First-principles data

r2SCAN predicts that rutile (TiO2) (remark: without LO-TO splitting) has a highest-frequency Γ mode without LO–TO splitting of 811 cm-1. When TiO2 (P42/mnm) is measured, the highest zone-centre phonon is 826 cm⁻¹ (rutile, Raman-active B2g mode).

PBEsol gives ordered Ta0.5Nb0.5C (No. 166) (remark: without LO-TO splitting) a highest-frequency Γ mode without LO–TO splitting of 672 cm-1.

PET-OMat-S (machine-learned potential) predicts that Au3 Zn1 (No. 221) (in the unit cell of Au3Cd) (remark: without LO-TO splitting) has a highest-frequency Γ mode without LO–TO splitting of 106 cm-1.

PET-OMat-S (machine-learned potential) gives As1 Be1 Li1 (No. 129) (-1% [100] uniaxial strain) (remark: without LO-TO splitting) a highest-frequency Γ mode without LO–TO splitting of 554 cm-1.

MACE-MPA-0 (machine-learned potential) predicts that ordered HfSi0.5Ge0.5O4 (No. 47) (remark: without LO-TO splitting) has a highest-frequency Γ mode without LO–TO splitting of 887 cm-1.

PBE predicts that Y4Bi3Sb (Pm-3m) (remark: without LO-TO splitting) has a highest-frequency Γ mode without LO–TO splitting of 149 cm-1.

MACE-MPA-0 (machine-learned potential) gives TiWCo6 (P4/mmm) (remark: without LO-TO splitting) a highest-frequency Γ mode without LO–TO splitting of 274 cm-1.

PBE predicts that ordered Mg0.5Zn0.5Si2O5 (No. 38) (remark: without LO-TO splitting) has a highest-frequency Γ mode without LO–TO splitting of 878 cm-1.

Stillinger-Weber (force field) gives HgZnSSe (R3m) (+2% biaxial strain in the (0001) plane) (remark: without LO-TO splitting) a highest-frequency Γ mode without LO–TO splitting of 413 cm-1.

rigid-ion Morse (force field) predicts that TiSiO4 (Fmmm) (remark: without LO-TO splitting) has a highest-frequency Γ mode without LO–TO splitting of 1025 cm-1.

PBEsol predicts that Co3 Ni2 Si10 (No. 12) (remark: without LO-TO splitting) has a highest-frequency Γ mode without LO–TO splitting of 413 cm-1.

PBEsol gives Be2 Co1 Mn1 (No. 225) (remark: without LO-TO splitting) a highest-frequency Γ mode without LO–TO splitting of 555 cm-1.